| compound | space group | system | theory | calculated band gap [eV] |
|---|---|---|---|---|
| MgSb<sub>2</sub>As<sub>2</sub>Te<sub>6</sub>I<sub>2</sub> | C222<sub>1</sub> | nonmagnetic calculation | r²SCAN | 0.65 |